Computed values

rev-vdW-DF2 gives the band of the O-H stretch of OH bonded to Ru and Si (one mode per cell) at the reacting site after the step O-Ru(C5H5)* + HCOOH → O-Ru(O2CH)* + CpH (earlier: RuCp2 binds at O-H and loses Cp as CpH) on α-cristobalite SiO2(101) with 4.9 single silanols per nm² (1.6 nm² cell) (remark: the product may have lower forms) a d_avg of the bonds involved in the stretching mode of 0.975 angstrom.
rev-vdW-DF2 predicts that the band of the antisymmetric Hf-O stretch of O bonded to three Hf and Mo (mixed with the Mo-O stretch of O bonded to three Hf and Mo; the highest in wavenumber of 3 such; one mode per cell) at the reacting site after the step O-MoF5* + H2O → O-MoF4(OH)* + HF (earlier: MoF6 binds at O-H and loses F as HF) on hydroxylated (-111) surface of monoclinic HfO2 with 2.3 terminal OH/nm² and 2.3 bridging OH/nm² (slab model with a cell area of 1.3 nm²) (remark: other bonds also changed, which the equation doesn't show; the product may have lower forms) has a d_avg of the bonds involved in the stretching mode of 2.268 angstrom.
r²SCAN+rVV10 predicts that the band of the symmetric Ru-C stretch of CH3 bonded to three Ru (one mode per cell) at the reacting site after the step NMe2* → NMe* + CH3* (earlier: NMe2 is adsorbed alone) on Ru(0001) (clean) (slab model with a cell area of 1.0 nm²) (remark: the product may have lower forms) has a d_avg of the bonds involved in the stretching mode of 2.291 angstrom and an interatomic force constant along the bond axis, from the Cartesian Hessian of 2.1 eV/Å².